DFT results

Na2H6SeSO10 [No. 1], neutral native S interstitial, vs. pure elements, 40 atoms/cell | DFT (LDA) (remark: doubtful: it includes the strain energy of another functional's geometry) | E<sub>form</sub> -0.21 eV
Ge5SiN8 [F-43m], neutral Si-on-Ge antisite (4-fold site), 28-atom cell, from the pure elements | PBE+D3(BJ) (remark: doubtful: it includes the strain energy of another functional's geometry) | E<sub>form</sub> -1.95 eV
HfZrN2 [P4/mmm], neutral Hf vacancy, under -0.8% of biaxial strain in the (001) plane, 32-atom cell, from the pure elements | PET-OMat-S (machine-learned potential) | E<sub>form</sub> 2.27 eV
Hf2ZrS6, neutral S vacancy (next to 3 Hf) in a sheet, 27-atom cell, from the pure elements | PET-OMat-S (machine-learned potential) | E<sub>form</sub> 3.09 eV
TiRhCoAl [P4mm], neutral Al vacancy, 32-atom cell, from the pure elements | PET-OMAD-S (machine-learned potential) | E<sub>form</sub> 2.31 eV
MoWSe<sub>2</sub>Te<sub>2</sub> [P3m1], neutral Se on the Mo site (SeMo), 24-site supercell, all Δμ = 0 relative to the elemental phases | DFT-r2SCAN (remark: doubtful: it includes the strain energy of another functional's geometry) | E<sub>form</sub> 4.44 eV
HfGeTe4 [Cmc21], neutral Ge vacancy, 36-atom cell, from the pure elements | MACE-MPA-0+D3(BJ) (machine-learned potential) | E<sub>form</sub> 1.27 eV
ordered Ta<sub>0.5</sub>Nb<sub>0.5</sub>P [Imm2], neutral Nb on the Ta site (NbTa), biaxially strained by -2% in the (001) plane (tetragonal {001}), cell of 36 atoms, relative to the elemental phases | DFT-PBEsol (remark: doubtful: it includes the strain energy of another functional's geometry) | E<sub>form</sub> -0.15 eV
chalcopyrite zinc germanium diarsenide [I-42d], neutral Zn vacancy defect (VZn), 32-site supercell, all Δμ = 0 relative to the elemental phases | DFT-PBEsol | E<sub>form</sub> 1.93 eV
MnV2O6 [C2/m], neutral O vacancy (site 3 of 3), 27-atom cell, from the pure elements | DFT (LDA) (remark: doubtful: it includes the strain energy of another functional's geometry) | E<sub>form</sub> 4.52 eV
ordered Sn<sub>0.5</sub>Ge<sub>0.5</sub>O<sub>2</sub> [Pmn2<sub>1</sub>], neutral Sn vacancy defect (VSn), 24-site supercell, all Δμ = 0 relative to the elemental phases | MACE-MPA-0+D3(BJ) (machine-learned potential) | E<sub>form</sub> 11.31 eV
CdHgSTe [P-4m2], neutral Hg vacancy defect (VHg), 32-site supercell, all Δμ = 0 relative to the elemental phases | BLYP+D3 (remark: doubtful: it includes the strain energy of another functional's geometry) | E<sub>form</sub> 1.66 eV
BiCdO<sub>2</sub>Cl, neutral Cd vacancy defect (VCd) in a sheet, 20-site supercell, all Δμ = 0 relative to the elemental phases | PBEsol+D3 (remark: doubtful: it includes the strain energy of another functional's geometry) | E<sub>form</sub> 3.93 eV
AgCrTe2 [R3m], neutral C interstitial, 28-atom cell, from the pure elements | DFT (LDA) (remark: doubtful: it includes the strain energy of another functional's geometry) | E<sub>form</sub> 2.90 eV
A15 PbNb<sub>3</sub>, neutral H in an interstitial position (H<sub>i</sub>), 32-atom cell, Pb-rich growth conditions | DFT (LDA) (remark: doubtful: it includes the strain energy of another functional's geometry) | E<sub>form</sub> -0.73 eV
Pt2Ni6GeSi3 [Pm], neutral Si vacancy (site 2 of 3), 24-atom cell, from the pure elements | DFT-r2SCAN (remark: doubtful: it includes the strain energy of another functional's geometry) | E<sub>form</sub> 2.08 eV
Ge<sub>2</sub>SiC [P3m1], neutral Ge on the Si site (GeSi) (next to 4 C), 32-site supercell, all Δμ = 0 relative to the elemental phases | DFT-r2SCAN | E<sub>form</sub> 0.52 eV
MoAl2 [P4/mmm], neutral Al-on-Mo antisite, 36-atom cell, Al-rich | DFT-PBE | E<sub>form</sub> -0.47 eV
ZnCdGe<sub>2</sub>O<sub>6</sub> [R3], neutral Cd interstitial (Cd<sub>i</sub>), 40-site supercell, all Δμ = 0 relative to the elemental phases | WC (remark: doubtful: it includes the strain energy of another functional's geometry) | E<sub>form</sub> 3.98 eV
ordered Si<sub>0.5</sub>Ge<sub>0.5</sub> [P3m1], neutral Si vacancy defect (VSi) (site 1 of 4), 32-atom cell, Si-rich growth conditions | PET-OMAD-S (machine-learned potential) | E<sub>form</sub> 2.46 eV
ordered In<sub>0.5</sub>Al<sub>0.5</sub>P [P3m1], neutral Al on the P site (AlP) (next to 4 Al), 32-site supercell, all Δμ = 0 relative to the elemental phases | PET-OMat-S (machine-learned potential) | E<sub>form</sub> 3.69 eV
ordered W<sub>0.5</sub>Mo<sub>0.5</sub>Te<sub>2</sub> [P-6m2], neutral Mo vacancy defect (VMo), 24-site supercell, all Δμ = 0 relative to the elemental phases | DFT (LDA) (remark: doubtful: it includes the strain energy of another functional's geometry) | E<sub>form</sub> 3.41 eV
NbSiP [P4/nmm], neutral Si vacancy defect (VSi), 24-site supercell, all Δμ = 0 relative to the elemental phases | SevenNet-l3i5 (machine-learned potential) | E<sub>form</sub> 1.99 eV
MoWTaP<sub>3</sub> [P3m1], neutral W vacancy defect (VW), 24-site supercell, all Δμ = 0 relative to the elemental phases | DFT-PBE (remark: doubtful: it includes the strain energy of another functional's geometry) | E<sub>form</sub> 1.79 eV